Simulation summary

| crystal | symmetry | case | functional | result |
|---|---|---|---|---|
| SiC | No. 186 | Al substituting for Si at the 30° Si-core basal Shockley partial, 4H polytype, Burgers vector 1/3⟨1-100⟩, line along ⟨11-20⟩, glide plane (0001), core structure: glide set, with its core atoms paired along the line, one defect per 12.3 Å of line | DFT-r2SCAN | shortest interatomic distance from Al in the bulk crystal (charge state -1) 1.97 Å; Löwdin charge of Al in the bulk, charge state -1 0.83 e |
| Ge | No. 227 | substitutional Al on the Ge site at the 90° Shockley partial dislocation, Burgers vector 1/6⟨112⟩, line along ⟨110⟩, glide plane (111), core structure: glide set, with the double-period reconstruction, one defect per 16.1 Å of line | DFT-r2SCAN | Al nearest-neighbour distance at the dislocation core (q = -1) 2.47 Å; q_Löwdin(Al) at the dislocation core, defect charge q = -1 0.15 e; core-centre distance of the minimum-energy site, charge -1 4.3 Å; excess Voronoi volume, in the undecorated dislocation core, of the lowest-energy site for defect charge -1 7.2 % |